First-principles data

Nb transport along the coincidence interface of Cu(111) with β-Si$_3$N$_4$(0001) (matched at 9:1 surface cells, rotated by 0°, Si3N4 strained by -0.3% and -0.3%) was studied in RPBE (remark: the same calculation in r2SCAN missed its lab check; an idealized interface), where its E$_{seg}$ relative to the most stable bulk Cu site (negative = bound) equals -0.57 eV.

Within r²SCAN, Mn diffusion along the coincidence interface of Cu(111) with Ta-terminated WC-type TaN(0001) (matched at 4:3 surface cells, rotated by 30°, TaN strained by -0.6% and -0.6%) (remark: this method missed its lab check; an idealized interface) is found to have an E$_{seg}$ relative to the most stable bulk Cu site (negative = bound) of -0.02 eV.

interfacial diffusion of Sn at the Cu(111)/α-quartz SiO$_2$(0001) coincidence interface with O termination (matched at 4:1 surface cells, rotated by 0°, SiO2 strained by 2.8% and 2.8%) was studied in RPBE (remark: the same calculation in r2SCAN missed its lab check; an idealized interface), where its E$_{seg}$ relative to the most stable bulk Cu site (negative = bound) equals -0.54 eV.

Au migration along the fcc Cu Σ11 (113)[1$\bar{1}$0] symmetric tilt GB was studied in r²SCAN (remark: this method missed its lab check), where its E$_{seg}$ relative to the most stable bulk Cu site (negative = bound) equals -0.26 eV.